{"formula": "Mo6GaSi11", "sg": "P2_1/m, No. 11", "xc": "r2SCAN meta-GGA", "crystallographic density Dx [g cm⁻³]": 6.20, "E_hull (compound itself excluded from the hull) [meV per atom]": 23, "atomisation energy per atom [eV per atom]": 5.30, "density of states at the Fermi level [per eV per atom]": 0.17}